First-principles data

ThUCl8 in I-4; r2SCAN+U; formation energy per atom -2.29 eV/atom